We ran r²SCAN on the (201) surface of Ca3CdO4 (space group Cmmm) and found that its ionization potential is 4.39 eV.

When the (100) Cd2Mn3O8 surface (space group C2/m) is calculated with r2SCAN+U, the ionization potential is 5.12 eV.

When the (110) PdSeO4 surface (space group C2/c) is calculated with r2SCAN+rVV10, the ionization potential is 6.96 eV.

We ran r2SCAN+U on the (110) surface of KCuO (space group I4/mmm) and found that its ionization potential is 3.14 eV.

We ran r²SCAN on the (201) CsIn5S8 surface (space group C2/m) and found that its ionization potential is 5.34 eV.

We ran r²SCAN on the (110) chalcopyrite AgGaS2 surface (space group I-42d) and found that its ionization potential is 6.24 eV.

We ran r²SCAN on the (112) Sr2LaAgF8 surface (space group I4/mmm) and found that its ionization potential is 6.13 eV.

We ran r²SCAN on the (010) surface of BaMn2O4 (space group P21/m) and found that its ionization potential is 3.41 eV.

When the (11-20) Cu3Mg2SbO6 surface (space group R-3c) is calculated with r²SCAN, the ionization potential is 4.97 eV.

When the (112) CuAu-ordered InAlAs2 surface (space group P-4m2) is calculated with r2SCAN+rVV10, the ionization potential is 5.41 eV.

We ran r²SCAN on the (010) NaC10NF14 surface (space group P-1) and found that its ionization potential is 6.49 eV.

When the (110) Na3VO4 surface (space group Pmn21) is calculated with r²SCAN, the ionization potential is 5.13 eV.

We ran r2SCAN+rVV10 on the (100) Cd3Te2S surface (space group Cmc21) and found that its ionization potential is 5.85 eV.

When the (110) Gd2ZrO5 surface (space group Cmcm) is calculated with r²SCAN, the ionization potential is 5.64 eV.

We ran r²SCAN on the (001) surface of AgAsO2 (space group C2) and found that its ionization potential is 5.24 eV.

When the (10-10) AlSiO3 surface (space group P-31m) is calculated with r²SCAN, the ionization potential is 6.10 eV.

When the (001) surface of SnAsSe (space group Pnna) is calculated with r2SCAN+rVV10, the ionization potential is 6.01 eV.

We ran r²SCAN on the (0001) Cs2Hf(BO3)2 surface (space group R-3m) and found that its ionization potential is 3.05 eV.

We ran r²SCAN on the (001) Cu2SiS3 surface (space group P21/c) and found that its ionization potential is 4.94 eV.

As measured, AlAs (F-43m) has an ionisation energy of 6 eV. We ran r²SCAN on the (110) zinc blende AlAs surface (space group F-43m) and found that its ionization potential is 5.62 eV.

When the (010) surface of CaBe2Se3 (space group Cc) is calculated with r²SCAN, the ionization potential is 4.43 eV.

We ran r2SCAN+U on the (011) Gd3YV4O16 surface (space group C222) and found that its ionization potential is 7.52 eV.

When the (010) Y2Ti3O9 surface (space group Pnma) is calculated with r²SCAN, the ionization potential is 5.77 eV.

We ran r2SCAN+rVV10 on the (10-1) CsSb2S4 surface (space group P-1) and found that its ionization potential is 4.26 eV.